PdAg<sub>6</sub>F<sub>8</sub> in P-31m, No. 162
functional: r²SCAN
separation of the two highest valence bands in the VBM spin channel: 0.00 eV